formula  space group  system  method  remark  result
cubic Co-Cu compound CoCu2(111)  Fm-3m  9.6 Å film  GGA-PBE  doubtful: the cells may differ in a second way, such as a distortion that only some of them made, so their differences needn't come from the stated change  mean nearest-neighbor separation 2.379 Å; extent of the slab's atomic coordinates along the surface normal 6.518 Å; minimum atomic pair distance r_min 2.360 Å
hexagonal Ga2TeSe  P-6m2  neutral Te vacancy, 32-atom cell  r2SCAN+D3(BJ)  -  mean radial displacement of the defect's first coordination shell (positive outward) -0.260 Å; largest host-atom relaxation distance 0.276 Å